Within r²SCAN+D3(BJ), a substitutional sulfur impurity at the tellurium site in skippenite (Bi₂Se₂Te) (substituted fraction x = 1/7) is found to have a unit-cell parameter a of 4.216 Å, a c lattice constant of 29.83 Å, an average distance from the dopant site to its 6 nearest neighbors of 3.088 Å and a relative change in mean atomic volume of -1.361 %.
LaMgSi₂ (I4₁/amd, #141) was studied in r2SCAN meta-GGA, where its unit-cell parameter a equals 4.332 Å and its c lattice constant equals 36.93 Å.